Calculated properties

When the band of the Si-O stretch of O bonded to Hf and Si (mixed with the symmetric Hf-O stretch of O bonded to Hf and Si; motion of the slab's own bonds; the higher in wavenumber of 2 such; one mode per cell) at the reacting site before the step O-H* + (O)2HfCl2* → (O)3HfCl* + HCl (earlier: HfCl4 binds at O-H and loses Cl as HCl, then the grafted group loses Cl as HCl to another O-H) on amorphous SiO2 with 4.1 OH per nm² (1.5 nm² cell) is calculated with rev-vdW-DF2 (remark: one small patch, and a learned potential made the glass), the mean internuclear distance r of the bonds taking part in the stretch is 1.609 angstrom.

When the band of the antisymmetric Si-H stretch of SiH2 bonded to two Si (one mode per cell) at the reacting site after the step SiH2(g) → SiH2* (at the two atoms of one dimer (bare Si and bare Si)) on clean, 2×1-reconstructed (001) face of silicon (2.4 nm² cell) is calculated with DFT-PBEsol (remark: the product may have lower forms), the mean internuclear distance r of the bonds taking part in the stretch is 1.499 angstrom.